Calculated properties

compound & symmetry & case & method & remark & result \\
\hline
Ba2Sn intermetallic & Pnma, orthorhombic & +4.5% uniaxial deformation along [001], cell otherwise fixed & MACE-MPA-0 (machine-learned potential) & - & energy relative to the unstrained cell 8.722 meV/atom; uniaxial stress, positive in tension 1.353 GPa \\
ordered Hf0.25Zr0.25Ti0.5O2 & C222, orthorhombic & ε_biax = -1% in the (100) plane & DFT-r2SCAN & - & energy relative to the unstrained cell 1.772 meV/atom; mean in-plane stress, positive in tension -2.117 GPa \\
InAlN2 & P3m1 & +1% biaxial strain in the (0001) plane & PET-OMAD-S (machine-learned potential) & - & energy relative to the unstrained cell 2.594 meV/atom; mean in-plane stress, positive in tension 3.128 GPa \\
Sr2HfRuO6 (strontium hafnium ruthenium oxide) & P4/mmm, tetragonal & (110) biaxial strain, ε∥ = +3%, ε⊥ = 0 & DFT-PBE & doubtful & energy relative to the unstrained cell 27.79 meV/atom \\
Hf3Se5Te & - & two-dimensional crystal, biaxial strain ε∥ = -1.2% & MACE-MPA-0 (machine-learned potential) & - & energy relative to the unstrained cell 2.705 meV/atom; mean in-plane stress, positive in tension -0.866 N/m \\
ordered W0.5Mo0.5Al5 & P312, trigonal & -0.5% uniaxial deformation along [1-100] & PET-MAD-S 1.6 (machine-learned potential) & - & energy relative to the unstrained cell 0.231 meV/atom; uniaxial stress, positive in tension -1.019 GPa \\
MoSSe & P63mc & +0.75% biaxial strain in the (0001) plane & DFT (LDA) & - & energy relative to the unstrained cell 1.515 meV/atom; mean in-plane stress, positive in tension 1.950 GPa \\
MgCoO2 (magnesium cobalt oxide) & Pmmm, orthorhombic & (100) biaxial strain, ε∥ = +2%, ε⊥ = 0 & PET-OMat-S (machine-learned potential) & - & energy relative to the unstrained cell 8.560 meV/atom; mean in-plane stress, positive in tension 6.772 GPa \\
LiMg2 intermetallic & P63/mmc, hexagonal & -2% uniaxial deformation along [0001] & PET-OMat-S (machine-learned potential) & - & energy relative to the unstrained cell 1.533 meV/atom; uniaxial stress, positive in tension -1.147 GPa \\
B3N2P & Imm2, orthorhombic & under +1.5% shear between [001] and [100] & DFT-PBE & - & energy relative to the unstrained cell 1.457 meV/atom; shear stress 4.003 GPa \\
InScO3 (indium scandium oxide) & R32, rhombohedral & under +1.5% shear between [1-100] and [0001] & PET-OMat-S (machine-learned potential) & - & energy relative to the unstrained cell 0.576 meV/atom; shear stress 0.974 GPa \\
Sn3SSe5 & P3m1, trigonal & ε_biax = -1% in the (0001) plane & SevenNet-0+D3(BJ) (machine-learned potential) & - & energy relative to the unstrained cell 1.589 meV/atom; mean in-plane stress, positive in tension -1.053 GPa \\
SnS2 (tin sulfide) & - & two-dimensional crystal, uniaxial Δa/a0 = +1.6% at fixed transverse dimensions, with a the shortest lattice vector & DFT-PBEsol & - & energy relative to the unstrained cell 1.931 meV/atom; uniaxial stress, positive in tension 1.132 N/m \\
YSc4N5 (yttrium scandium nitride) & I4/m, tetragonal & ε_biax = +2% in the (110) plane & PET-MAD-S 1.6 (machine-learned potential) & - & energy relative to the unstrained cell 11.57 meV/atom; mean in-plane stress, positive in tension 7.490 GPa \\
Bi2Te3 (bismuth telluride) & - & two-dimensional crystal, biaxial strain ε∥ = +1.5% & PET-OMAD-S (machine-learned potential) & - & energy relative to the unstrained cell 2.527 meV/atom; mean in-plane stress, positive in tension 0.799 N/m \\
BaB6 & Pm-3m & +1.5% biaxial strain in the (111) plane & AM05 & - & energy relative to the unstrained cell 4.791 meV/atom; mean in-plane stress, positive in tension 4.714 GPa \\
Ti8CN7 & Cmmm, orthorhombic & (001) biaxial strain, ε∥ = +3%, ε⊥ = 0 & GFN1-xTB (tight binding) & - & energy relative to the unstrained cell 27.15 meV/atom; mean in-plane stress, positive in tension 13.88 GPa \\
AuHgSn8 intermetallic & C222, orthorhombic & +1.6% uniaxial deformation along [100], cell otherwise fixed & PET-MAD-S 1.6 (machine-learned potential) & - & energy relative to the unstrained cell 1.468 meV/atom; uniaxial stress, positive in tension 1.089 GPa \\
ordered Hf0.5Zr0.5S2 & P2/m, monoclinic & under +2.25% shear between [010] and [100] & PBE+D3(BJ) & - & energy relative to the unstrained cell 0.436 meV/atom; shear stress 0.288 GPa \\
W3S5Se & - & two-dimensional crystal, uniaxial strain of +2.25% parallel to the shortest primitive vector & PET-OMAD-S (machine-learned potential) & - & energy relative to the unstrained cell 5.332 meV/atom; uniaxial stress, positive in tension 2.711 N/m \\
Ni & Fm-3m, cubic & ε_biax = +0.75% in the (111) plane & MEAM (force field) & - & energy relative to the unstrained cell 1.502 meV/atom; mean in-plane stress, positive in tension 2.885 GPa \\
ordered PbZr0.5Ti0.5O3 & I4/m, tetragonal & ε_biax = +1.2% in the (001) plane & MACE-MPA-0 (machine-learned potential) & - & energy relative to the unstrained cell 3.025 meV/atom; mean in-plane stress, positive in tension 2.942 GPa \\
PbSi7C8 & P3m1 & -1% uniaxial strain along [0001] & DFT-PBE & - & energy relative to the unstrained cell 1.675 meV/atom; uniaxial stress, positive in tension -4.678 GPa \\
ordered Sn0.5Ge0.5Bi2Se4 & - & two-dimensional crystal, biaxial strain ε∥ = -1.2% & PET-OMAD-S (machine-learned potential) & - & energy relative to the unstrained cell 1.630 meV/atom; mean in-plane stress, positive in tension -1.089 N/m \\